Calculated properties

With transition-state theory on optB88-vdW//r2SCAN+rVV10, we obtain for aniline adsorbed on (101) surface of α-cristobalite SiO$_{2}$ with an areal chlorine density of 4.9 nm⁻² (A = 1.63 nm² per cell) (remark: not checked against measurements) a log10(k$_{des}$/s⁻¹) for molecular desorption at 150 °C of 11.1, a log10(k$_{des}$/s⁻¹) for molecular desorption at 250 °C of 12.1 and a log10(k$_{des}$/s⁻¹) for molecular desorption at 350 °C of 12.8. Calculations on the etch step *InF + HF(g) → *InF-F + H (on 1 O) (HF splitting its H-F bond; once the site has reacted with 1 HF) on InGaZnO$_{4}$ (amorphous, clean surface) (at a site with one In that starts bonded to O at 1.98, O at 2.07, O at 2.15, O at 2.56 and F at 2.09 Å, 1.16 nm² cell) with r2SCAN+rVV10 (remark: not checked against measurements; no saddle was found; one patch of a glass that a learned potential made; the barrier from the intact adsorbed state is unknown) yield an E$_{a}$ from the start of the path of 0.00 eV. With LAK on r2SCAN geometries, we obtain for niobium-doped R3m InGaZnO$_{4}$ with a dopant concentration of 1.4×10²¹ cm⁻³ (11.1% of the zinc sites) (gallium and zinc occupying different crystal layers, neutral dopant superlattice, r2SCAN cell parameters of the undoped host, SOC excluded) (remark: not checked against measurements) a mean energy of the second-lowest majority-spin Nb d level in the conduction band (above the valence band edge) of 5.43 eV, a bottom of the second-lowest majority-spin Nb d level in the conduction band (above the valence band edge) of 5.27 eV, a top of the second-lowest majority-spin Nb d level in the conduction band (above the valence band edge) of 5.58 eV, a filling of the second-lowest majority-spin Nb d level in the conduction band of 0.0 % and a share on Nb of the second-lowest majority-spin Nb d level in the conduction band of 49 %. Calculations on the reaction O-H* + O-AlMe2* → (O)2AlMe* + CH4 (later ligand exchange; following O-H* + AlMe3 → O-AlMe2* + CH4; the grafted Al is bonded to one O and one OH of the surface) on hydroxylated α-Al$_{2}$O$_{3}$ substrate, (0001) face, bridging OH site density 15.3 nm⁻² (A = 1.37 nm² per surface cell) with transition-state theory on rev-vdW-DF2//r2SCAN+rVV10 (remark: r2SCAN+rVV10 missed its lab check on barriers) yield a log10 of the rate constant in s⁻¹ at 100 °C of 4.7, a log10 of the rate constant in s⁻¹ at 200 °C of 6.5, a log10 of the rate constant in s⁻¹ at 300 °C of 7.6 and a log10 of the rate constant in s⁻¹ at 400 °C of 8.5.